amorphous Si3N4 with 4.3 NH2 and 4.3 NH per nm², reaction N-H* + Ru(tmm)(CO)3 → N-Ru(CO)3(tmm·H)* (Ru(tmm)(CO)3 = tricarbonyl(trimethylenemethane)ruthenium) at a full inhibitor layer of butylamine (bound by BuNH2 → C4H11N*; 1.7 per nm²), 1.16 nm² cell, gas at 10 Pa by transition-state theory on rev-vdW-DF2//r2SCAN+rVV10 (remark: not checked against measurements; a higher saddle may lie on the way; an unconfirmed saddle; its edge-sharing tetrahedra may be unusually reactive; one patch of a glass that a learned potential made; other bonds change too; the slab has a lower form; with estimated vibrations) => log10 of the reverse rate constant in s⁻¹ (250 °C) -0.6
bare Ru(0001), reaction C6H15O3Si* + H2 → Si(nPr)(OMe)3 + H* at a full inhibitor layer of trimethoxy(propyl)silane (bound by Si(nPr)(OMe)3 → SiC6H15O3* + ½ H2; 1.9 per nm²), 1.57 nm² cell, gas at 10 Pa by transition-state theory on r2SCAN+rVV10 (remark: this method missed its lab check on layers' densities and losses; a barrierless path may exist; a higher saddle may lie on the way; the reference surface relaxed to a lower form) => log10 of the reverse rate constant in s⁻¹ (250 °C) 10.1, log10 of the reaction probability per collision (250 °C) -0.9
amorphous SiO2 with 4.1 OH per nm², reaction O-H* + GeCl4 → O-GeCl3* + HCl, 1.45 nm² cell, gas at 10 Pa by transition-state theory on HSE06-D3(BJ)//r2SCAN+rVV10 (remark: r2SCAN+rVV10 missed its lab check on sticking probabilities; a higher saddle may lie on the way; one patch of a glass that a learned potential made; the slab has a lower form) => log10 of the reverse rate constant in s⁻¹ (250 °C) 5.4, log10 of the reaction probability per collision (250 °C) -8.4
clean (100)-oriented TiN surface, reaction [C4H9S]* + RuO4 → [C4H9S]ORuO3* at a full inhibitor layer of butanethiol (bound by BuSH → C4H9S* + ½ H2; 5.6 per nm²), 1.78 nm² cell, gas at 10 Pa by transition-state theory on optB88-vdW//r2SCAN+rVV10 (remark: not checked against measurements; from a constrained structure, not a true saddle; other bonds change too; the reference layer relaxed to a lower form; the top may be a constrained point on the way into the layer; with estimated vibrations) => log10 of the reverse rate constant in s⁻¹ (250 °C) -13.6